DFT results

ordered BeHgS$_{0.5}$Te$_{1.5}$ (space group Pmm2), -2% biaxial strain parallel to (001) / optB86b-vdW / volume: 25.8 Å³/atom
BaCaIr2Ge6 (space group Amm2), at 9 GPa / DFT-PBEsol / wavenumber of the lowest-lying optical phonon at the Brillouin zone centre (negative if imaginary): 79.09 cm^-1
IrTaGe (space group F$\bar{4}$3m), +1% biaxial strain parallel to (110) / hybrid DFT (HSE06) / calculated smallest valence-to-conduction band gap at the same k-point: 2.329 eV
AlCu$_{5}$Ag$_{2}$ (space group I4/mmm) / MACE-MPA-0 (machine-learned potential) / isotropic shear modulus μ (Hill approximation): 41.56 GPa / E$_{VRH}$: 111.6 GPa / elastic constant C$_{11}$: 186.6 GPa / elastic constant C$_{12}$: 59.64 GPa / elastic constant C$_{13}$: 106.6 GPa / elastic constant C$_{33}$: 144.3 GPa